Calculated properties

| crystal | case | functional | remark | Dy segregation energy relative to the film center, negative when favorable [eV per Dy] |
|---|---|---|---|---|
| freestanding (-111)-oriented monoclinic Hf0.5Zr0.5O2 (P21/c) thin film with a thickness of 6 cation layers | Dy-doped on Hf sites, 2 Dy and 1 O vacancy per 44 Å² cell, Hf and Zr alternating by plane, bare, dopants in the outermost cation layer | r²SCAN+rVV10 | this method missed its lab check | -1.091 |